Calculations on Bi2O5Se in Cmc2_1, #36 with HSE06 yield a calculated E_g (direct) of 4.13 eV.

Calculations on KO3 in I4/mcm with r2SCAN+rVV10 yield a calculated E_g (direct) of 1.72 eV.

With r²SCAN, we obtain for MnSr2Na2Te4 in P4_2/mmc, #131 a site magnetic moment (max.) of 4.24 μB, a spontaneous magnetization of 0.00 T and a lowest energy among non-FM spin configurations, referenced to FM of -164 meV per magnetic atom.

Calculations on Fe2SrSe4 in Ama2, #40 with r2SCAN+rVV10 yield a volume of 25.9 Å^3/atom.

Calculations on Al2Fe3Mn in C2/m, #12 with r²SCAN yield a formation energy per atom of -0.15 eV/atom.

Calculations on Ag2TcI6 in R-3 with HSE06+D3 yield a crystallographic density D_x of 6.32 g/cm³.

Calculations on GaCs2H4I in I-42m, #121 with r²SCAN yield a volume of 27.1 Å^3/atom.

With r2SCAN+rVV10, we obtain for Au2HgSiTe4 in I-4, #82 a volume of 30.4 Å^3/atom.

With r²SCAN, we obtain for LiPO3 in P4_122, #91 a formation energy per atom of -2.43 eV/atom. Measurements on LiPO3 (monoclinic, P2/c) find a formation enthalpy of -2.601 eV/atom (298 K).

With r2SCAN+rVV10, we obtain for ScLaSe3 in Pnma, #62 (gap: HSE06, wavelength: 589, thickness: 500) a calculated E_P at the smallest direct gap of 0.35 eV.

With r²SCAN, we obtain for (C2H8N)2(Br2)Br2 in C2/m an optical permittivity ε_opt of 3.35.

Calculations on HfK2O3 in P6_3/mcm, #193 with r²SCAN yield a volume of 15.1 Å^3/atom.

With r²SCAN, we obtain for IrMnLiH6 in F-43m, #216 a magnetization M of 0.00 μB/atom.

Calculations on Zn2SiTe4 in I-42m, #121 with r2SCAN+rVV10 yield a crystallographic density D_x of 5.33 g/cm³, a formation energy with respect to competing phases of 13 meV/atom and a cohesive energy E_c of 2.93 eV/atom.

Calculations on NbCI in Pmmn, #59 with r2SCAN+D3 yield a magnetization M of 0.00 μB/atom.

With r2SCAN+rVV10, we obtain for Sc2GeF8 in P4/nmm, #129 a volume of 16.2 Å^3/atom.